Calculated properties

Crystal, Symmetry, Functional, Result
Mg-Ni-Sn compound Mg₂NiSn, "P6₃/mmc, No. 194", r²SCAN, total magnetic moment per atom 0.00 μ_B/atom
potassium rhodium phosphide (KRh₂P₂), "I4/mmm, No. 139", GGA-PBE, E_f -0.76 eV/atom
Sc-Hf-Fe compound ScHfFe₄, "F-43m, No. 216", GGA-PBE, total magnetic moment per atom 1.01 μ_B/atom
Gd-Rh-Bi compound GdRhBi, "Pnma, No. 62", r²SCAN, maximum on-site magnetic moment 7.08 μ_B; μ_0M_s 0.00 T; absolute DOS spin polarization at E_F 0.0 %; FM stabilisation energy against the most favourable competing order -6 meV per magnetic atom